Computed values

According to PBEsol on HSE06 geometries, substitutional Zn on the Al site (Zn_{Al}) in AlN (charge 0, spin 1/2, about C3v symmetry, nucleus: Zn with 4 N at 1.97 to 2.23 Å, part of the defect, 2.23 Å from the atom with the most spin) (remark: the isotropic part lacks core polarization) has an isotropic ⁶⁷Zn hyperfine coupling a of -13.3 MHz and an axial ⁶⁷Zn hyperfine coupling b (A∥ = a + 2b) of 8.24 MHz.
At the r2SCAN on HSE06 geometries level, Ir on Zn's site in wurtzite ZnO [P63mc] (charge +2, spin 1/2, about Cs symmetry, nucleus: Zn with 4 O at 1.94 to 2.01 Å, 3.5 Å from the atom with the most spin, mean of 2 alike) (remark: sensitive to the k-mesh; the isotropic part lacks core polarization) shows an isotropic ⁶⁷Zn hyperfine coupling a of 15.0 MHz and an axial ⁶⁷Zn hyperfine coupling b (A∥ = a + 2b) of 1.98 MHz.
According to PBEsol on HSE06 geometries, the Zn-Zn pair (Zn_{Al}–Zn_{Al}) in sapphire (Al2O3) (charge 0, spin 1, about Ci symmetry, nucleus: Zn with 6 O at 1.91 to 2.16 Å, part of the defect, 1.98 Å from the atom with the most spin, mean of 2 alike) (remark: HSE06, which gave the structure, may spread the hole too far; the isotropic part lacks core polarization) has an isotropic ⁶⁷Zn hyperfine coupling a of -16.6 MHz and an axial ⁶⁷Zn hyperfine coupling b (A∥ = a + 2b) of 1.59 MHz.